First-principles data

compound  symmetry  functional  result
La(OH)2I  P2_1/m, monoclinic  r²SCAN  nearest neighbours (O–H) 0.97 Å; nearest neighbours (La–O) 2.45 Å; nearest neighbours (H–I) 2.88 Å
Cs4Tl3AgBr8  R-3m, rhombohedral  r2SCAN+rVV10  nearest neighbours (Ag–Br) 3.04 Å; nearest neighbours (Tl–Br) 3.28 Å; nearest neighbours (Cs–Br) 3.51 Å
Sr3Al2Sn2  Immm, orthorhombic  r²SCAN  nearest neighbours (Al–Al) 2.52 Å; nearest neighbours (Al–Sn) 2.73 Å; nearest neighbours (Sr–Al) 3.44 Å
Sr2Pt6AlP  R-3m, rhombohedral  r²SCAN  nearest neighbours (Pt–P) 2.34 Å; nearest neighbours (Pt–Al) 2.49 Å; nearest neighbours (Sr–Pt) 3.28 Å
LaNiPdGa  P-3m1, trigonal  r²SCAN  nearest neighbours (Ni–Ga) 2.52 Å; nearest neighbours (Pd–Ga) 2.57 Å; nearest neighbours (La–Ni) 2.72 Å
Rh3Cu  I4/mmm, tetragonal  r²SCAN  nearest neighbours (Rh–Cu) 2.65 Å; nearest neighbours (Rh–Rh) 2.65 Å
RbZnRhF6  Imma  r²SCAN  nearest neighbours (Zn–F) 1.95 Å; nearest neighbours (Rh–F) 1.97 Å; nearest neighbours (Rb–F) 2.96 Å
Mg5Ga6  P6_3/mcm, hexagonal  r²SCAN  nearest neighbours (Ga–Ga) 2.62 Å; nearest neighbours (Mg–Ga) 2.78 Å
Sc2MnRh3  P-3m1  r²SCAN  nearest neighbours (Sc–Rh) 2.67 Å; nearest neighbours (Mn–Rh) 2.72 Å
KAlF4  P4/mmm, tetragonal  r²SCAN  nearest neighbours (Al–F) 1.77 Å; nearest neighbours (K–F) 2.88 Å
AgZn2MnS4  I-42m, tetragonal  r²SCAN  nearest neighbours (Zn–S) 2.33 Å; nearest neighbours (Mn–S) 2.34 Å; nearest neighbours (Ag–S) 2.50 Å
C4H2Cl2O3  P-1  r2SCAN+rVV10  nearest neighbours (H–O) 0.98 Å; nearest neighbours (C–H) 1.09 Å; nearest neighbours (C–O) 1.21 Å; nearest neighbours (C–C) 1.34 Å; nearest neighbours (C–Cl) 1.68 Å